Simulation summary

transition-state theory on r2SCAN+rVV10 predicts that H2 adsorbed on a full inhibitor layer of benzaldehyde (bound by benzaldehyde → C7H5O* + ½ H2; 2.0 per nm²) on bare Mo(110) slab (surface cell area 1.54 nm²) (remark: this method missed its lab check on layers' densities and losses) has an activation energy for molecular desorption from the Arrhenius equation at 250 °C of 0.29 eV, a base-10 logarithm of the Arrhenius A factor for non-dissociative desorption in s⁻¹ at 250 °C of 15.1, a log10 k_des (k_des in s⁻¹) for desorption of the intact molecule at 150 °C of 11.6, a log10 k_des (k_des in s⁻¹) for desorption of the intact molecule at 250 °C of 12.3, a log10 k_des (k_des in s⁻¹) for desorption of the intact molecule at 350 °C of 12.7 and a log10 k_des (k_des in s⁻¹) for desorption of the intact molecule at 450 °C of 13.0.